{"formula": "gallium(III) nitride", "case": "Ca on the Ga site complexed with Be on the Ga site, charge -1, spin 1/2, about C1 symmetry, nucleus: Ga with 4 N at 1.94 to 1.96 Å, 3.25 Å from the atom with the most spin", "xc": "DFT-HSE06", "remark": "the isotropic part lacks core polarization", "principal ⁶⁹Ga hyperfine value (smallest in size) [MHz]": -10.8, "principal ⁶⁹Ga hyperfine value (middle in size) [MHz]": -12.5, "principal ⁶⁹Ga hyperfine value (largest in size) [MHz]": -13.2}
{"formula": "β-gallia", "case": "interstitial Li atom complexed with N on the O site, charge +1, spin 1/2, on the O site with 3 Ga at a mean 1.87 Å, about C1 symmetry, nucleus: Ga with 3 O at 1.83 to 1.86 Å and 1 N at 1.89 Å, 1.89 Å from the atom with the most spin", "xc": "DFT-HSE06", "remark": "the isotropic part lacks core polarization", "principal ⁶⁹Ga hyperfine value (smallest in size) [MHz]": -119, "principal ⁶⁹Ga hyperfine value (middle in size) [MHz]": -126, "principal ⁶⁹Ga hyperfine value (largest in size) [MHz]": -129}